Compound	Case	Method	H-F distance (bond that the reaction forms) [Å]	H-F Mayer bond order (bond that the reaction forms)
AlFI₂···HI precursor complex on the gas-phase protolysis pathway to AlI₃ + HF	2S+1 = 1	ωB97X-D3(BJ)	3.68	0.00
PtF₆···HBr precursor complex on the gas-phase protolysis pathway to PtBrF₅ + HF	multiplicity = 3	ωB97X-D3(BJ)	2.46	0.00